With r²SCAN, we obtain for monoclinic ordered Ta0.5Nb0.5Mo (C2/m) an electron-phonon coupling constant λ of 0.354 and an electrons' mean free path at 300 K of 12.25 nm.

Calculations on rhombohedral Al7P5Sb2 (R3m) with r²SCAN yield an electron effective mass of 0.34 electron masses.

With mBEEF, we obtain for RbNaLiSb (R3m) a volume of 35 Å³ per atom.

Calculations on tetragonal HfAl2Mn3 (P4/mmm) ([100]–[001] shear strain: +5.4%) with DFT-LDA yield a magnetic moment of 0.9 μB per atom.

With MACE-MPA-0 (machine-learned potential), we obtain for Cd3Mg2S4Se (R3m) a shear modulus (Hill average) of 14.88 GPa, a Young's modulus (Hill average) of 40.59 GPa, an elastic constant C11 of 75.78 GPa, an elastic constant C12 of 39.38 GPa, an elastic constant C13 of 33.80 GPa and an elastic constant C33 of 82.95 GPa.

Calculations on trigonal In2AlAs3 (P-3m1) with DFT-LDA (remark: doubtful) yield a density of states within about 0.2 eV of the Fermi level of 0.483 states/eV per atom.

Calculations on Ba4Ir2Pt2C3N (Fmmm) with GGA-PBEsol yield a density of states within about 0.4 eV of the Fermi level of 0.404 states/eV per atom, a shear modulus (Hill average) of 40.65 GPa, a Young's modulus (Hill average) of 107.3 GPa, a Poisson's ratio (Hill average) of 0.320, a longitudinal speed of sound in a polycrystal of 4.131 km/s and a transverse speed of sound in a polycrystal of 2.124 km/s.

Calculations on tetragonal ScBiO2I2 (P4mm) with rVV10 yield a formation energy of -2.0 eV per atom.

As measured, unstrained ZnO (wurtzite, P63mc) has a band gap of 3.37 eV (bulk). With r²SCAN, we obtain for zincite (ZnO) ([1-100]–[11-20] shear strain: +4.5%) a calculated band gap of 1.2 eV.

With BEEF-vdW, we obtain for tetragonal LaPt3B (P4mm) a volume of 17 Å³ per atom.

With GGA-PBEsol, we obtain for trigonal Al3P2As (P3m1) an elastic constant C13 of 43.63 GPa, an elastic constant C33 of 157.8 GPa, an elastic constant C44 of 38.54 GPa, a Poisson's ratio (Hill average) of 0.273, a Vickers hardness (empirical estimate) of 6.617 GPa and a longitudinal speed of sound in a polycrystal of 7.025 km/s.

Calculations on monoclinic KLi5F6 (C2/m) with PET-MAD-S 1.6 (machine-learned potential) yield a formation energy of -3.0 eV per atom.

With r²SCAN, we obtain for hexagonal AuCuGa2O4 (P-6m2) (8 GPa) a lowest optical phonon at the zone centre (negative if imaginary) of 44.60 cm⁻¹.

With B3LYP, we obtain for tetragonal Ca4AsSeSCl (I-4m2) a calculated smallest direct gap of 2.669 eV.

With r²SCAN, we obtain for triclinic Mg6Se2TeS3 (P1) a lowest optical phonon at the zone centre (negative if imaginary) of 61.67 cm⁻¹, a mean electronic relative permittivity of 4.191 and a long-wavelength refractive index (mean over directions) of 2.047.

With PET-OMat-S (machine-learned potential), we obtain for cubic Zr3AlC (Pm-3m) a lowest optical phonon at the zone centre (negative if imaginary) of 170.0 cm⁻¹.

With rVV10, we obtain for monoclinic Te4As3PSe2 (Cm) a formation energy of 0.0 eV per atom.

Calculations on trigonal CsKNaP (P-3m1) with vdW-DF3-opt2 (remark: doubtful: it relaxed to a cell whose proportions differ from the given one's by over 8%; without LO-TO splitting) yield a highest zone-center phonon of 182 cm⁻¹.

With SCAN, we obtain for orthorhombic LaCuGa2Al (Imm2) (remark: doubtful: it includes the strain energy of another functional's geometry) a formation energy of -0.6 eV per atom.

With PBEsol+D3(BJ), we obtain for monoclinic Ba2SnPbO6 (C2/m) (+2% uniaxial strain parallel to [100]) a volume of 15 Å³ per atom.

With r²SCAN, we obtain for monoclinic MgZn3Ge4O12 (C2) a formation energy of -1.9 eV per atom.

With DFT-LDA, we obtain for orthorhombic MgCdZn4Se2Te4 (C222) ([100]–[010] shear strain: +2.4%) an energy relative to the unstrained cell of 1.296 meV/atom and a shear stress of 0.631 GPa.

With HSE, we obtain for cubic MnFe3 (Pm-3m) (remark: without LO-TO splitting) a highest zone-center phonon of 289 cm⁻¹.

Calculations on Nb4Mo3Pt (Pmmm) with HSEsol yield a density of states within about 0.2 eV of the Fermi level of 0.467 states/eV per atom.